Calculated properties

Within rev-vdW-DF2, the band of the symmetric C-H stretch of CH3 bonded to Si (3 modes per cell) at the reacting site before the step O-SiMe3* + SiCl4 → O-SiCl3* + SiMe3Cl (earlier: SiMe3(NMe2) binds at O-H and loses NMe2 as HNMe2) on α-cristobalite SiO₂(101) surface with 4.9 single silanol groups per nm² (supercell cross-section 1.6 nm²) (remark: not checked against measurements) is found to have an infrared intensity (per cell, field normal to the surface) of 2.5 km/mol.
The band of the symmetric Si-Cl stretch of Cl bonded to Si (mixed with the motion of the slab's own bonds; Ge-Si stretch of Si bonded to three Cl and Ge; the lower in wavenumber of 2 such; one mode per cell) at the reacting site after the step SiHCl3(g) → SiCl3* + H* (at the two atoms of one dimer (bare Si and bare Ge)) on clean 2×1-reconstructed Si(001) surface (supercell cross-section 2.4 nm²) was studied in rev-vdW-DF2 (remark: not checked against measurements; the product may have lower forms; less sure, as it couples to atoms that were held), where its infrared intensity (per cell, field normal to the surface) equals 0.0 km/mol.
The band of the skeletal bend at CH bonded to two C and Hf (the lower in wavenumber of 2 such; 4 modes per cell) at the reacting site after the step O-H* + HfCp2Cl2 → O-Hf(C5H5)2Cl* + HCl on hydroxylated monoclinic HfO2(-111), with 2.3 terminal OH and 2.3 bridging OH per nm² (1.3 nm² cell) was studied in DFT (PBEsol) (remark: not checked against measurements; the product may have lower forms), where its infrared intensity (per cell, field normal to the surface) equals 3.0 km/mol.
Within DFT (PBEsol), the band of the symmetric Sn-C stretch of CH3 bonded to Sn (one mode per cell) at the reacting site before the step O-SnMe3* + H2O → O-SnMe2(OH)* + CH4 (earlier: SnMe4 binds at O-H and loses Me as CH4) on amorphous InGaZnO₄ surface carrying 6.9 × 10¹⁴ OH/cm² (supercell cross-section 1.2 nm²) (remark: not checked against measurements; one small patch, and a learned potential made the glass) is found to have an infrared intensity (per cell, field normal to the surface) of 4.6 km/mol.
Within r²SCAN+rVV10, the band of the bend of OH bonded to three Al (the lower in wavenumber of 2 such; one mode per cell) at the reacting site before the step O-H* + HfCl4 → O-HfCl3* + HCl on amorphous Al₂O₃ surface carrying 7.2 × 10¹⁴ OH/cm² (supercell cross-section 1.1 nm²) (remark: not checked against measurements; one small patch, and a learned potential made the glass; other bonds also changed, which the equation doesn't show) is found to have an infrared intensity (per cell, field normal to the surface) of 18 km/mol.
Within DFT (PBEsol), the band of the symmetric N-H stretch of NH2 bonded to Hf (the higher in wavenumber of 2 such; one mode per cell) at the reacting site before the step N-HfCl(NH2)2* + NH3 → N-Hf(NH2)3* + HCl (earlier: HfCl4 binds at N-H and loses Cl as HCl, then NH3 replaces the grafted group's Cl with NH2, releasing HCl (twice)) on β-Si₃N₄(0001) with NH₂ and NH coverages of 6.0 and 6.0 nm⁻² (supercell cross-section 1.5 nm²) (remark: not checked against measurements) is found to have an infrared intensity (per cell, field normal to the surface) of 0.2 km/mol.
The band of the Si-S stretch of S bonded to Ge and Si (one mode per cell) at the reacting site after the step S-H* + SiMe3(NMe2) → S-SiMe3* + HNMe2 on SH/H-terminated Ge(100)-(2×1) (one of each per dimer, all SH on the same side of the dimer row) (supercell cross-section 1.3 nm²) was studied in DFT (PBEsol) (remark: not checked against measurements; the product may have lower forms; rough, from few k-points), where its infrared intensity (per cell, summed over both in-plane directions) equals 13 km/mol.